| compound | system | method | remark | log10 of the reaction probability per collision from the gas (300 °C, if the layer doesn't block it) |
|---|---|---|---|---|
| the reaction Rh(cod)(Cp)* → Rh(cod)* + (Cp)* on Rh(111) precovered with 7.6 O per nm² | 1.57 nm² cell, cod: 1,5-cyclooctadiene | harmonic transition-state theory on r²SCAN+rVV10//rev-vdW-DF2 | the same calculation in rev-vdW-DF2 missed its lab check on clean surfaces' barriers; the layer has a lower arrangement that the search missed; the energy of spin polarization is rev-vdW-DF2's; the search may have missed a lower arrangement of the layer; the path may rise further; any barrier to entering the layer is left out; only an estimate, as no saddle converged; the slab's lower magnetic state isn't used; may be too fast, as any rise to the separated fragments isn't counted | -0.3 |
| reaction Ru(cymene)(chd)* → Ru(cyclo[CH2CHCHCHCHCH])(cymene)* + H* on Ru(0001) precovered with 5.0 O per nm² | 1.59 nm² cell, chd: 1,3-cyclohexadiene, cymene: p-cymene | harmonic transition-state theory on optB88-vdW//rev-vdW-DF2 | the same calculation in rev-vdW-DF2 missed its lab check on clean surfaces' barriers; any barrier to entering the layer is left out; may be too fast, as any rise to the separated fragments isn't counted | 0.0 |
| (CH3)3CNH2(ads) → CH3C(CH2)(CH3)NH2(ads) + H(ads) on Mo(110) at a NH precoverage of 10.7 nm⁻² | cell cross-section 1.12 nm^2 | harmonic transition-state theory on RPBE//rev-vdW-DF2 | may be too fast, as any rise to the separated fragments isn't counted | -24.0 |
| reaction HI* → H* + I* on Ir(111) precovered with 2.5 Me-amd per nm² | 1.61 nm² cell, Me-amd: N,N'-dimethylacetamidinate | harmonic transition-state theory on RPBE//rev-vdW-DF2 | any barrier to entering the layer is left out; the saddle is mainly another motion than the bond's breaking | -3.8 |